Compound  Symmetry  Case  Theory  Remark  Result
MgO  Fm-3m  N on O's site, in its lowest form at each charge  r2SCAN  not checked against measurements  one third of the trace of the isotropic elastic dipole tensor, Tr(P)/3, in the -1 charge state with the Fermi energy at the valence-band edge (positive if the defect expands the lattice) 5.0 eV
B2 RuAl  Pm-3m  Cr incorporated on the Al sublattice (Cr(Al))  RPBE  not checked against measurements  one third of the trace of the isotropic elastic dipole tensor, Tr(P)/3 (positive if the defect expands the lattice) -1.9 eV